First-principles data

PET-OMat-S (machine-learned potential) gives an isolated sheet of CrTe2 (uniaxial strain of +0.8% parallel to the shortest primitive vector) an E_strained − E_unstrained of 0.153 meV/atom and a uniaxial stress (tension positive) of 0.178 N/m.

PET-OMat-S (machine-learned potential) gives zeta-Fe2N-type W2C a formation energy from the elements of -0.04 eV/atom. Measurements on W2C (phase not stated) find a formation enthalpy of -6.3 kcal/mol, or -0.0911 eV/atom (298 K, combustion calorimetry).